Compound, Space group, Case, Method, Number of unpaired electrons in the +2 charge state, Number of unpaired electrons in the +1 charge state, Number of unpaired electrons in the 0 charge state
rock-salt magnesium sulfide, Fm-3m, S_i center, r2SCAN with HSE06 band edges, 0.00, 1, 0.00